Computed values

Au8 Ge2 Zn1 (No. 12) was studied in DFT-r2SCAN, where its interband imaginary permittivity ε″ at 0.5 eV equals 136, its interband imaginary permittivity ε″ at 0.75 eV equals 86, its interband imaginary permittivity ε″ at 1 eV equals 56, its interband imaginary permittivity ε″ at 1.25 eV equals 42, its interband imaginary permittivity ε″ at 1.5 eV equals 30 and its interband imaginary permittivity ε″ at 2 eV equals 17.

Within DFT-HSE06, Cs2NaTl3Br6 (C2/m) is found to have a computed band-gap energy of 3.90 eV.